optPBE-vdW run on trigonal BaZnBiH (P3m1, trigonal) finished: lowest optical-branch frequency at the BZ center (negative for an imaginary mode) = 80.26 1/cm
DFT (PBEsol) run on rhombohedral Rb₃TaSeTe₃ (R3m, rhombohedral) finished: lowest optical-branch frequency at the BZ center (negative for an imaginary mode) = 36.01 1/cm, mean electronic dielectric constant ε_∞ = 4.866, directionally averaged long-wavelength refractive index = 2.206